ruthenium in Fm-3m, isotropic in-plane tensile strain, (111) orientation, out-of-plane lattice spacing optimized; r²SCAN (remark: run without spin, though a magnetic state lies lower at the highest stress); strain along the plane normal under 0.8% biaxial strain: -0.4 %; strain along the plane normal under 2% biaxial strain: -0.9 %